Computed values

According to PBEsol, a (110) film of TaRh2Al (about 10 Å thick, with In for the outermost Al) has a work function of 4.59 eV.
At the HISS level, the (311) surface of Pd2Si (Fm-3m) (11.9 Å film) shows a work function of 4.47 eV. When Pd2Si (P-62m) is measured, the work function is 5.1 eV (approximate mid-value of reported values).
At the rVV10 level, a sheet of ZrNiBi (Cmcm) (2 layers) shows a work function of 4.26 eV.
According to HSEsol, a nanosheet of monoclinic niobium iron telluride NbFe2Te3 (P2_1/m) (2-layer) (remark: doubtful: this k-mesh is coarse for a metal) has a work function of 4.55 eV.
At the LDA level, the (010) surface of CrAl (Pnma) (4.1 Å film) (remark: doubtful) shows a work function of 4.79 eV.
At the LDA level, the hexagonal hafnium telluride HfTe (11-20) surface (P-6m2) (d_slab = 11.1 Å) shows a work function of 3.73 eV.
At the HSE06 level, the (11-20) surface of Ti4InBiN2 (P-6m2) (8.0 Å film) shows a work function of 3.66 eV.
According to PBEsol, a slab cut parallel to the (001) plane of scandium niobium germanide ScNbGe (~7 Å thick, indexed on the ordered crystal's axes, outermost Sc replaced by La) has a work function of 2.71 eV.